DFT results

monoclinic Ca$_{2}$O$_{6}$ScW (space group P2$_{1}$/c)
functional: r2SCAN+U
depth of the opposite-spin VBM below the overall VBM: 2.65 eV
opposite-spin CBM relative to the overall CBM: 0.35 eV

Tl2Ti2O5 (space group C2/m)
functional: HSE06 hybrid DFT
calculated smallest direct gap: 3.34 eV
calculated electronic band gap E$_{g}$ with SOC included: 3.19 eV
calculated spin-orbit-corrected direct band-gap energy: 3.21 eV

tetragonal NiP$_{2}$RhSr (space group I$\bar{4}$m2)
functional: r2SCAN meta-GGA
nickel 3d occupation number per atom: 8.9
band center ε_3d − E$_{F}$ of occupied Ni states: -2.44 eV
rhodium 4d occupation number per atom: 8.4
band center ε_4d − E$_{F}$ of occupied Rh states: -3.77 eV
phosphorus 3p occupation number per atom: 3.9
band center ε_3p − E$_{F}$ of occupied P states: -4.32 eV

MgInF3 (space group Pm-3m)
functional: r2SCAN meta-GGA
NN Mg–F separation: 2.04 Å
NN In–F separation: 2.88 Å

monoclinic Au$_{4}$Ba$_{2}$Ca$_{3}$ (space group P2$_{1}$/c)
functional: r2SCAN meta-GGA
cell volume per atom: 29.5 A^3/atom

monoclinic CaCl$_{6}$MgTl$_{2}$ (space group C2/m)
functional: HSE06 hybrid DFT
calculated bandgap energy: 5.01 eV

trigonal ordered Cs$_{1.5}$K$_{0.5}$CdCl$_{4}$ (space group P$\bar{3}$m1)
functional: HSE06 hybrid DFT
calculated bandgap energy: 5.53 eV

orthorhombic GeRh$_{2}$Sr (space group Cmcm)
functional: r2SCAN meta-GGA
remark: metallic, and in good metals electrons carry most of the heat
K/μ: 2.50
longitudinal elastic wave velocity (v$_{l}$): 4.74 km/s
shear-wave speed c$_{s}$: 2.42 km/s
v$_{m}$: 2.71 km/s
Debye temperature T$_{D}$: 298 K
minimum phonon thermal conductivity: 0.73 W/m·K

monoclinic K$_{2}$MoO$_{10}$U$_{2}$ (space group P2$_{1}$/c)
functional: r2SCAN shifted to the HSE06 gap
threshold energy for direct absorption of 1 per micrometer: 3.84 eV
calculated absorption onset energy minus bandgap: 0.11 eV
threshold energy for direct absorption of 10 per micrometer: 4.14 eV
linear absorption coefficient (direct transitions, 589 nm): 0.00 per μm
photovoltaic efficiency limit of a 0.5 μm film from direct optical transitions: 0.2 %

tetragonal InMnPt$_{6}$ (space group P4/mmm)
functional: r2SCAN meta-GGA
normalized volume derivative of the magnetic moment, (V/M)(dM/dV): 0.60
bulk modulus (K): 222 GPa

monoclinic La$_{2}$N$_{4}$Sr$_{3}$ (space group C2/m)
functional: r2SCAN meta-GGA
lanthanum electric field gradient (V$_{zz}$): -34.5 ×10²¹ V/m²
EFG asymmetry parameter η at the La site: 0.50
absolute value of the nuclear quadrupole coupling constant of lanthanum: 172 MHz
highest-frequency La NQR line: 35.9 MHz

LaPN2 (space group C2/c)
functional: r2SCAN meta-GGA
calculated smallest direct gap: 1.76 eV

tetragonal pentacopper silicide (space group P4/mmm)
functional: r2SCAN meta-GGA
volume-specific absorption cross-section σ$_{abs}$/V of a small sphere in H₂O (400–700 nm): 17 μm²/μm³
volume-specific absorption cross-section σ$_{abs}$/V of a small sphere in H₂O (700–1350 nm): 3.2 μm²/μm³

La2NTe (space group P4/nmm)
functional: r2SCAN+rVV10
La 5d projected DOS at the Fermi level (states/eV per La atom): 0.70
La 4f projected DOS at the Fermi level (states/eV per La atom): 0.092
N 2p projected DOS at the Fermi level (states/eV per N atom): 0.054
Te 5s projected DOS at the Fermi level (states/eV per Te atom): 0.004
Te 5p projected DOS at the Fermi level (states/eV per Te atom): 0.046

cubic InNbNi (space group F$\bar{4}$3m)
functional: r2SCAN meta-GGA
average net Bader charge per Nb atom: 1.14 e
average net Bader charge per Ni atom: -1.09 e
average net Bader charge per In atom: -0.05 e

K3Ce3NpS8 (space group R-3m)
functional: r2SCAN+rVV10
formation enthalpy: -2.07 eV per atom

cubic AcN$_{3}$U (space group Pm$\bar{3}$m)
functional: r2SCAN meta-GGA
NN U–N separation: 2.15 Å
NN Ac–N separation: 3.05 Å

monoclinic BiCNa$_{2}$O$_{7}$P (space group P2$_{1}$/m)
functional: r2SCAN meta-GGA
phosphorus 3p occupation number per atom: 1.1
occupied P 3p band center relative to the valence band maximum: -5.01 eV
oxygen 2p occupation number per atom: 4.9
occupied O 2p band center relative to the valence band maximum: -2.91 eV

RbSbSeO6 (space group P312)
functional: HSE06 hybrid DFT
calculated smallest direct gap: 4.49 eV
calculated electronic band gap E$_{g}$ with SOC included: 4.36 eV
calculated spin-orbit-corrected direct band-gap energy: 4.48 eV

tetragonal ordered Hg$_{0.5}$Cd$_{0.5}$Br$_{2}$ (space group P$\bar{4}$m2)
functional: r2SCAN with spin–orbit coupling
r2SCAN band gap with spin-orbit coupling: 2.02 eV

triclinic C$_{10}$H$_{12}$Cl$_{4}$MnN$_{2}$ (space group P$\bar{1}$)
functional: r2SCAN+rVV10
manganese electric field gradient (V$_{zz}$): 0.99 ×10²¹ V/m²
EFG asymmetry parameter η at the Mn site: 0.99
absolute value of the nuclear quadrupole coupling constant of manganese: 7.94 MHz
highest-frequency Mn NQR line: 2.10 MHz

hexagonal B$_{3}$Ru$_{2}$ (space group P6$_{3}$/mmc)
functional: r2SCAN meta-GGA
intensity reflection coefficient at 450 nm: 44 %
intensity reflection coefficient at 550 nm: 39 %
intensity reflection coefficient at 633 nm: 39 %
intensity reflection coefficient at 650 nm: 40 %

Bi2SnS4 (space group C2/m)
functional: r2SCAN shifted to the HSE06 gap with spin–orbit coupling
n(0): 4.41
ε$_{∞}$: 19.5
refractive index at 589 nm: 3.88
optical birefringence (λ → ∞): 0.797
refractive-index anisotropy at 589 nm: 0.134
threshold energy for direct absorption of 1 per micrometer: 0.73 eV

trigonal cesium scandium molybdate (space group P$\bar{3}$m1)
functional: HSE06 hybrid DFT
calculated bandgap energy: 5.21 eV

FrLu3F10 (space group P3m1)
functional: r2SCAN meta-GGA
r²SCAN bandgap excluding SOC: 6.76 eV

monoclinic AlAuPd$_{4}$ (space group C2/m)
functional: r2SCAN meta-GGA
unscreened Drude plasma energy: 5.27 eV
minimum unscreened plasma energy over polarizations: 4.86 eV
negative of the ratio of the real to the imaginary part of the permittivity at 633 nm: 0.52
fraction of incident sunlight absorbed by an opaque specimen: 34 %
luminous transmittance T$_{lum}$ for a 10 nm thin film: 29 %
width of the energy range where the principal components of Re ε differ in sign: 0.00 eV

orthorhombic Ca$_{3}$Fe$_{2}$N$_{4}$ (space group Imm2)
functional: HSE06 hybrid DFT
calculated smallest direct gap: 2.13 eV

rhombohedral BaLa$_{2}$Pt$_{9}$ (space group R$\bar{3}$m)
functional: r2SCAN meta-GGA
barium electric field gradient (V$_{zz}$): 17.8 ×10²¹ V/m²
EFG asymmetry parameter η at the Ba site: 0.00
absolute value of the nuclear quadrupole coupling constant of barium: 102 MHz
highest-frequency Ba NQR line: 50.9 MHz
lanthanum electric field gradient (V$_{zz}$): 3.24 ×10²¹ V/m²
EFG asymmetry parameter η at the La site: 0.00

cubic Mg$_{6}$S$_{8}$Zr (space group Fm$\bar{3}$m)
functional: r2SCAN meta-GGA
NN Zr–S separation: 2.57 Å
NN Mg–S separation: 2.61 Å

Rh2TeSCl2 (space group Cm)
functional: r2SCAN+rVV10
electron effective mass m*: 0.64 m0

hexagonal NiPTm (space group P6$_{3}$/mmc)
functional: r2SCAN meta-GGA
unscreened Drude plasma energy: 3.77 eV
minimum unscreened plasma energy over polarizations: 3.45 eV
lowest plasmon frequency: 17.90 eV
negative of the ratio of the real to the imaginary part of the permittivity at 633 nm: 0.04
fraction of incident sunlight absorbed by an opaque specimen: 54 %
luminous transmittance T$_{lum}$ for a 10 nm thin film: 39 %

rhombohedral AuPSr$_{2}$ (space group R$\bar{3}$m)
functional: HSE06 hybrid DFT
calculated bandgap energy: 0.83 eV